Crystal, Space group, System, Theory, Remark, Result
Sc₄Pt₂CuCd, C2/m, -, rev-vdW-DF2, -, D(E) averaged from about 0.4 eV below to about 0.4 eV above EF 0.696 states/eV per atom
Zr₆Ru₅Pd, C2/m, "Hf-on-Zr substitution (HfZr) (14-fold site), 1 out of 12", BLYP, -, D(E) averaged from about 0.4 eV below to about 0.4 eV above EF 0.591 states/eV per atom
HfZrSbAs, P-6m2, "neutral Hf-site vacancy (VHf), calculated in a cell of 32 atoms", MN12-L, -, D(E) averaged from about 0.4 eV below to about 0.4 eV above EF 0.424 states/eV per atom
Ba₃Ti₄O₉, R-3m, "Na-on-Ba substitution (NaBa) (12-fold site), 1 out of 6", GAM, -, D(E) averaged from about 0.4 eV below to about 0.4 eV above EF 0.330 states/eV per atom; spin polarization around the Fermi energy 68.31 %; total magnetization of the cell 6.914 μ_B; highest spin moment of any atom 0.796 μ_B
BaPtBiO6, P312, -, r2SCAN+SOC, -, D(E) averaged from about 0.4 eV below to about 0.4 eV above EF 0.457 states/eV per atom
Mg₄PdBi, C2/c, "neutral Mg-site vacancy (VMg) (4-fold site), calculated in a cell of 24 atoms", DFT (PBEsol), -, D(E) averaged from about 0.4 eV below to about 0.4 eV above EF 0.379 states/eV per atom
2H-niobium disulphide, P6₃/mmc, "Se-on-Nb substitution (SeNb), 1 out of 8", r2SCAN+D3(BJ), "doubtful: the cells may differ in a second way, such as a distortion that only some of them made, so their differences needn't come from the stated change", D(E) averaged from about 0.4 eV below to about 0.4 eV above EF 0.510 states/eV per atom
Ru₃AuAl₄, Pmmm, "Ge-on-Al substitution (GeAl) (next to 6 Al and 8 Ru), 1 out of 16", DFT (r2SCAN), -, D(E) averaged from about 0.4 eV below to about 0.4 eV above EF 0.189 states/eV per atom
HfPt₉Zn₂, P4/mmm, -, hybrid DFT (HSE06), -, D(E) averaged from about 0.4 eV below to about 0.4 eV above EF 0.528 states/eV per atom
Au₆CuInSn₈, P-3m1, "Bi-on-Sn substitution (BiSn) (site 2 of 4), 1 out of 24", BEEF-vdW, doubtful, D(E) averaged from about 0.4 eV below to about 0.4 eV above EF 0.403 states/eV per atom
AlB2-type scandium diboride, P6/mmm, "Ga-on-Sc substitution (GaSc), 12.5% Ga-doped", SOGGA, -, D(E) averaged from about 0.4 eV below to about 0.4 eV above EF 0.285 states/eV per atom
Hf₂GaAl₃, R-3m, "Sc-on-Hf substitution (ScHf), 1 out of 8", DFT (r2SCAN), -, D(E) averaged from about 0.4 eV below to about 0.4 eV above EF 0.331 states/eV per atom
Co₁₅PdMn₈Ga₈, F-43m, -, DFT (r2SCAN), -, D(E) averaged from about 0.4 eV below to about 0.4 eV above EF 0.677 states/eV per atom; spin polarization around the Fermi energy 12.87 %; highest spin moment of any atom 3.119 μ_B
IrRhCuSi, F-43m, "neutral Cu-site vacancy (VCu), calculated in a cell of 32 atoms", hybrid DFT (HSE06), "doubtful: the average over energy may be far from the value at the Fermi level itself, and can even change the other way", D(E) averaged from about 0.4 eV below to about 0.4 eV above EF 0.268 states/eV per atom
NbWSi₃C₅, P3m1, "N-on-C substitution (NC) (site 4 of 5), 1 out of 20", HSE12, -, D(E) averaged from about 0.4 eV below to about 0.4 eV above EF 0.200 states/eV per atom
Sc₄SSe₅, C2/m, "P-on-Se substitution (PSe) (site 1 of 3), 1 out of 15", r2SCAN+SOC, -, D(E) averaged from about 0.4 eV below to about 0.4 eV above EF 0.183 states/eV per atom
Ce2Ni5C3, P4/mbm, -, DFT (r2SCAN), -, D(E) averaged from about 0.4 eV below to about 0.4 eV above EF 0.790 states/eV per atom; spin polarization around the Fermi energy 54.10 %; highest spin moment of any atom 0.745 μ_B
MgY₈S₄, C2/m, -, DFT (r2SCAN), -, D(E) averaged from about 0.4 eV below to about 0.4 eV above EF 0.725 states/eV per atom
Sr₅Ga₅Bi, P-6m2, "In-on-Bi substitution (InBi), 1 out of 4", DFT (PBEsol), -, D(E) averaged from about 0.4 eV below to about 0.4 eV above EF 0.340 states/eV per atom
WNiAl₂, Fm-3m, -, DFT-LDA, -, D(E) averaged from about 0.4 eV below to about 0.4 eV above EF 0.820 states/eV per atom
Ba₂In₅Al₃, P-4m2, "neutral Al-site vacancy (VAl) (4-fold site), calculated in a cell of 30 atoms", DFT-LDA, -, D(E) averaged from about 0.4 eV below to about 0.4 eV above EF 0.322 states/eV per atom
V₃PdN, R-3m, "O-on-N substitution (O_N), 1 out of 7", DFT (PBEsol), -, D(E) averaged from about 0.4 eV below to about 0.4 eV above EF 1.007 states/eV per atom
Pd₂AuTe₆, P-31m, "neutral Pd antisite on the Te site (PdTe), calculated in a cell of 27 atoms", DFT-LDA, "doubtful: the cells may differ in a second way, such as a distortion that only some of them made, so their differences needn't come from the stated change", D(E) averaged from about 0.4 eV below to about 0.4 eV above EF 0.472 states/eV per atom
Hf3ZrC3N, Cm, "neutral N vacancy (next to 3 Hf and 3 Zr), 48-atom cell", hybrid DFT (HSE06), -, D(E) averaged from about 0.4 eV below to about 0.4 eV above EF 0.134 states/eV per atom